{"compound": "CsRbAu₂F₈", "space_group": "No. 44", "method": "DFT-PBEsol", "remark": "doubtful: the cell and its end members may not have kept one structure", "ΔH_mix relative to CsAuF₄ (Immm) and RbAuF₄ (Immm) [meV per atom]": 2.120}